Li2InBr3 [P-4m2], under an applied pressure of 4 GPa by DD-r2SCANH => calculated E_gap 4.36 eV
Rb2Li2SSe [P4mm] by RS-DDH => calculated E_gap 4.34 eV
TaTi2C2N [P3m1] by HSE12+SOC => calculated E_gap 0.00 eV
In4N2PSb [P3m1] by SCAN => calculated E_gap 0.00 eV
cubic perovskite CaSnO3 [Pm-3m] by r2SCAN (remark: doubtful: two programs disagree under PBEsol) => calculated E_gap 2.57 eV; vs expt.: CaSnO3 (perovskite, Pnma): optical gap 4.44 eV
Rh2NiAl [P4/mmm] by HSE06 => calculated E_gap 0.00 eV
Sc2AlN3 [I4/mmm], +1% (001) biaxial strain by r2SCAN => calculated E_gap 0.68 eV
Sc3Ru2Ga [P4/mmm] by HSE12s => calculated E_gap 0.00 eV
AgTl2AsS2 [I-4m2], under an applied pressure of 1 GPa by PBEsol => calculated E_gap 0.00 eV
caesium lead bromide [I4/mcm] by HSE06 => calculated E_gap 2.52 eV
Sc2Hf2O7 [C2/m] by PBEsol => calculated E_gap 4.43 eV
AgBiW2O8 [I-4] by DD-r2SCANH+SOC => calculated E_gap 3.79 eV